Simulation summary

r2SCAN+rVV10 predicts that δ-NbN(100)/Mg₂SiO₄(100) has a minimum interfacial distance of 2.03 Å and an interfacial dipole shift of 1.51 eV.